When tetragonal W₂Co₆Al₃Cu in I4mm is calculated with PET-OMat-S (machine-learned potential), the average volume per atom is 12.0 Å³ per atom.